HSE06 on r²SCAN geometries gives an O atom (bonded to 1 Ga and 2 Zn at 1.82 to 1.96 Å) in InGaZnO₄ (amorphous, low density, 5.24 g/cm³) (sample 3, generated by quenching, no defect introduced) (remark: such values missed their lab check; a learned potential made the glass) a NQCC C_Q for ¹⁷O of 4.66 MHz.